{"formula": "iridium silicide (Ir2Si)", "sg": "Pnma", "xc": "r2SCAN", "modulus of rigidity (G) [GPa]": 118, "elastic modulus [GPa]": 314}
{"formula": "Ca6Cd2As2S5", "sg": "R-3m", "xc": "r2SCAN+rVV10", "modulus of rigidity (G) [GPa]": 39, "elastic modulus [GPa]": 97}
{"formula": "mercury molybdenum iodide (Hg2Mo3I8)", "sg": "P-1", "xc": "r2SCAN+rVV10", "modulus of rigidity (G) [GPa]": 4, "elastic modulus [GPa]": 11}
{"formula": "Ba-Cu compound BaCu11", "sg": "I4_1/amd", "xc": "r2SCAN", "modulus of rigidity (G) [GPa]": 40, "elastic modulus [GPa]": 106}
{"formula": "barium niobium oxide (Ba2Nb4O7)", "sg": "P4/mmm", "xc": "r2SCAN", "modulus of rigidity (G) [GPa]": 83, "elastic modulus [GPa]": 213}
{"formula": "V-Ru-Pd compound V2RuPd", "sg": "P4/nmm", "xc": "r2SCAN", "modulus of rigidity (G) [GPa]": 79, "elastic modulus [GPa]": 210}
{"formula": "Cu-Al-Sn compound Cu24Al7Sn", "sg": "Imm2", "xc": "r2SCAN", "modulus of rigidity (G) [GPa]": 53, "elastic modulus [GPa]": 143}
{"formula": "Mg6SbAsN2", "sg": "Fm-3m", "xc": "r2SCAN+rVV10", "modulus of rigidity (G) [GPa]": 75, "elastic modulus [GPa]": 178}
{"formula": "La-Co-Al compound LaCo2Al9", "sg": "P6/mmm", "xc": "PBEsol", "modulus of rigidity (G) [GPa]": 58, "elastic modulus [GPa]": 146}
{"formula": "LiCuCdGeS4", "sg": "Pc", "xc": "r2SCAN", "modulus of rigidity (G) [GPa]": 24, "elastic modulus [GPa]": 62}
{"formula": "NaAl7Cr7Sb8TeO48", "sg": "Cmm2", "xc": "r2SCAN+U", "modulus of rigidity (G) [GPa]": 111, "elastic modulus [GPa]": 285}
{"formula": "cubic perovskite SrCrO3", "sg": "Pm-3m", "xc": "r2SCAN", "modulus of rigidity (G) [GPa]": 114, "elastic modulus [GPa]": 286}